Simulation summary

* 4H-SiC, Si vacancy defect paired with the H interstitial ($\mathrm{v_{Si}}$–$\mathrm{H_{i}}$), 4H polytype, charge -1, spin 1, on the hexagonal site of Si, about C3v symmetry, nucleus: C with 3 Si at 1.83 Å, with the most spin, mean of 3 alike: HSE A$_{iso}$(¹³C) 59.2 MHz, dipolar ¹³C hyperfine coupling constant T (A∥ = a$_{iso}$ + 2T) 23.2 MHz, N↑ − N↓ in the atom's Voronoi cell 0.520 electrons, l = 0 projected spin population in the atom's PAW sphere 0.025 electrons, site-projected net spin of p character (PAW sphere) 0.267 electrons
* diamond (C), interstitial C paired with the H interstitial ($\mathrm{C_{i}}$–$\mathrm{H_{i}}$), charge 0, spin 1/2, about Cs symmetry, nucleus: C with 4 C at 1.42 to 1.61 Å, 1.42 Å from the atom with the most spin: HSE A$_{iso}$(¹³C) -26.3 MHz, dipolar ¹³C hyperfine coupling constant T (A∥ = a$_{iso}$ + 2T) -1.45 MHz, N↑ − N↓ in the atom's Voronoi cell -0.003 electrons, l = 0 projected spin population in the atom's PAW sphere -0.004 electrons, site-projected net spin of p character (PAW sphere) -0.018 electrons